interstitial O segregated to the RuAl(110)/WC-structured TaN(0001) interface with Ta termination of the TaN, one solute per 1.51 nm² of interface, lattice-matched at 6:10 surface cells with a 24.7° twist, mismatch strain of 1.6% and -0.5% taken up by TaN by GGA-PBEsol (remark: not checked against measurements; an idealized interface, with no sites tried inside the TaN) -> minimum segregation energy over all sites, referenced to an interstitial site in bulk RuAl (negative = attractive) -1.88 eV
interstitial F at the Σ3 (111)[1-10] symmetric tilt grain boundary in RuAl with the CsCl structure, most stable interstitial segregation site, A = 0.62 nm² per solute atom by r²SCAN (remark: not checked against measurements) -> segregation energy referenced to an interstitial site in bulk RuAl (negative values favor segregation) -2.42 eV